{"compound": "(010)-oriented MoCr3 surface", "space_group": "No. 63", "system": "spin polarization neglected", "method": "LDA", "γ_surf [J/m²]": 3.35}